| Formula | Symmetry | Functional | Remark | Bulk over shear modulus | Longitudinal sound speed [km/s] | Transverse sound speed [km/s] | Mean sound speed [km/s] | Debye temperature [K] | Minimum lattice thermal conductivity [W/(m K)] |
|---|---|---|---|---|---|---|---|---|---|
| NbMn₃Pt₁₂ | P4/mmm | DFT-r2SCAN | metallic, and in good metals electrons carry most of the heat | 2.50 | 4.50 | 2.30 | 2.57 | 310 | 0.83 |